crystal, symmetry, system, method, remark, formation energy E_f [eV]
trigonal GeSi11, P3m1, "neutral V_Ge center, silicon-rich, 48 atoms/cell", revTPSS, doubtful: it includes the strain energy of another functional's geometry, 3.53
triclinic Al3AsGa3Sb5, P1, "neutral As_Sb center (site 3 of 5), 24-atom supercell, referenced to the pure elements", LDA, -, -0.48
monoclinic ordered Hf0.25Zr0.5Ti0.25O2, Pm, "neutral Ti_Zr center (4-fold site), 24-atom supercell, referenced to the pure elements", r²SCAN, doubtful: it includes the strain energy of another functional's geometry, 1.49
cubic ordered Al0.75Ga0.25N, Pm-3m, "neutral V_Ga center, 32-atom supercell, referenced to the pure elements", SevenNet-l3i5 (machine-learned potential), -, 4.16
monoclinic ordered SnS0.5Se1.5, Pm, "neutral Sn_Se center (site 2 of 3), 24-atom supercell, referenced to the pure elements", PET-OMat-S+D3(BJ) (machine-learned potential), -, 0.91
tetragonal ordered Ti3In0.5Al0.5C, P4/mmm, "neutral V_Ti center (site 2 of 3), 30-atom supercell, referenced to the pure elements", LDA, doubtful: it includes the strain energy of another functional's geometry, 3.41
monoclinic iridium platinum nickel silicide (Ir2PtNiSi4), Pm, "neutral V_Pt center, 32-atom supercell, referenced to the pure elements", PET-OMat-S (machine-learned potential), -, 2.63
rhombohedral titanium cobalt antimonide (TiCoSb), R3m, "neutral Co_Ti center, (111) biaxial strain ε = -2% (indexed on the ordered crystal's axes), 24 atoms per cell, elemental reference states", r²SCAN, doubtful: it includes the strain energy of another functional's geometry, 2.89
tetragonal palladium indium arsenide (Pd5InAs), P4/mmm, "neutral Pd_As center, 28-atom supercell, referenced to the pure elements", PBE, doubtful: it includes the strain energy of another functional's geometry, 3.28
trigonal ordered MgSe0.75Te0.25, P3m1, "neutral V_Se center (site 2 of 3), 32-atom supercell, referenced to the pure elements", PBE, doubtful: it includes the strain energy of another functional's geometry, 3.87
monoclinic Mg2O6SiTi, Cm, "neutral V_O center (next to 1 Si), 30-atom supercell, referenced to the pure elements", PW91, doubtful: it includes the strain energy of another functional's geometry, 5.72
hexagonal molybdenum boride (MoB2), P63/mmc, "neutral V_B center (site 3 of 3), boron-rich, 48 atoms/cell", PBEsol, doubtful, 0.80